Computed values

Q: What does GGA-PBE give for YIn4N5 [Immm]?
A: The calculated electronic band gap is 0.00 eV.